| crystal | symmetry | system | method | remark | result |
|---|---|---|---|---|---|
| (11-20) hexagonal Ir3Co surface | No. 187 | 4.0 Å film | PBEsol+DMFT | - | theoretical band gap 0.00 eV |
| (311) L12 AuCu3 surface | No. 221 | 6.7 Å film | LDA | - | work function 4.70 eV |
| monoclinic Rb5H3Cl2 | No. 12 | - | PBEsol | without LO-TO splitting | highest zone-center phonon 719 cm-1 |
| orthorhombic CrPt5 | No. 65 | - | PBEsol | - | volume 14.6 Å³/atom |
| orthorhombic Ni3Ag3Sn2 | No. 25 | neutral Ni-on-Sn antisite (site 2 of 2), 32-atom cell, from the pure elements | r²SCAN | - | formation energy 1.00 eV |
| tetragonal MgCu2GeTe4 | No. 121 | Hg substitutional on Cu, 1 in 10 | r²SCAN | - | lattice constant a 6.204 Å; lattice constant c 12.11 Å; mean distance from the doped site to its 4 nearest neighbours 2.831 Å; change in volume per atom 2.401 % |
| tetragonal Ba2Al | No. 139 | Pb substitutional on Al, 1 in 9 | r²SCAN+SOC | - | density of states within about 0.4 eV of the Fermi level 0.835 states/eV per atom |
| MgHf2C | R-3m | - | PBEsol | - | volume 17.6 Å³/atom |
| rhombohedral Cu3Al4 | No. 166 | Sn substitutional on Al (next to 6 Al and 6 Cu), 25% Sn | optPBE-vdW | - | density of states within about 0.4 eV of the Fermi level 0.322 states/eV per atom |
| (010) monoclinic Ga5PAs3Sb surface | No. 8 | 8.1 Å film | HSE06 | - | surface energy 0.62 J/m2 |
| monoclinic InGa2As2Sb | No. 8 | neutral H interstitial, 36-atom cell | N12 | - | theoretical gap between filled and empty levels 0.000 eV |
| Sc2ZrNiAu2Al3 | - | (010)-cut slab, about 12 Å thick ({10-10} on the underlying hexagonal axes) | r²SCAN | - | density of states within about 0.2 eV of the Fermi level 0.627 states/eV per atom |
| KCr5Se8 | C2/m | neutral Se interstitial, 28-atom cell | PBEsol | - | net spin moment of the cell 30 μB; largest spin moment on one atom 2.942 μB |
| cubic Mg8SiGe3 | No. 221 | neutral vacant Mg site, 24-atom cell, from the pure elements | vdW-DF3-opt2 | doubtful | formation energy 1.61 eV |
| monoclinic La2YLuO6 | No. 14 | - | HSE06 | - | formation energy -3.61 eV/atom |
| (110) tetragonal TiIr8 surface | No. 139 | 5.7 Å film | LDA | - | density of states within about 0.2 eV of the Fermi level 1.274 states/eV per atom |